Computed values

[DD-PBE0] LuMg₂O₆Sb (space group #146), fixed Mg₂ScSbO₆ cell: computed minimum vertical band gap = 6.493 eV